cubic V3Mn4Al intermetallic [Im-3m]; r2SCAN; maximum on-site magnetic moment: 2.95 μB; J_s: 0.43 T; magnitude of the spin polarization at the Fermi level: 91 %